DFT results

| Formula | Symmetry | Case | Method | Remark | Result |
|---|---|---|---|---|---|
| wurtzite AlN | P6₃mc, no. 186 | point defect W_Al, q = -1, S = 2, approx. Cs point group | DFT-HSE06 | sensitive to the k-mesh | total spin population on the Al atoms 0.61 electrons; total spin population on the N atoms 0.90 electrons; total spin population on the W atoms 2.50 electrons |
| corundum (Al₂O₃) | - | point defect Nb_Al, q = 0, S = 1, approximate C3 symmetry | r2SCAN on HSE06 geometries | - | total spin population on the Al atoms 0.05 electrons; total spin population on the Nb atoms 1.50 electrons; total spin population on the O atoms 0.45 electrons |